DFT results

[PBEsol on r²SCAN+rVV10 geometries] isolated slab with 12 metal-atom layers built from bulk ferroelectric Pca21 HfO2 in the (101) orientation, polar c axis, OH⁻ groups added to the positive face and H⁺ ions to the negative face, 1 of each per 36 Å² surface cell (remark: not checked against measurements; the bare film is only metastable): E_ads per charge pair put on the faces of the bare film by taking up H2O (negative if favourable) = -3.910 eV
[HSE06 on r²SCAN+rVV10 geometries] isolated slab with 6 metal-atom layers built from bulk ferroelectric Pca21 ZrO2 in the (011) orientation, P ∥ c, 1×2 cell, 1 O²⁻ moved (P− face → P+ face) per 76 Å² (remark: not checked against measurements; the bare film is only metastable): formation energy per surface charge pair, referenced to the bare film (negative values are favorable) = -1.862 eV, ionisation energy change ΔIE from the bare film (bulk band-edge reference, two-face average) = -0.30 eV
[HSE06 on r²SCAN+rVV10 geometries] a free-standing (001) film of 6 cation layers cut from polar orthorhombic (Pca21) Hf0.5Zr0.5O2, polar axis c, Hf and Zr in alternate planes, with 1 HF taken up on each face per 26 Å² cell, faces named by its polarization as cut (remark: not checked against measurements; the film left that phase as it relaxed, and what it became depends on the search; rough, as the bare film leaves this phase): [E(slab + n HF) − E(bare slab) − n E(HF)]/n = -2.183 eV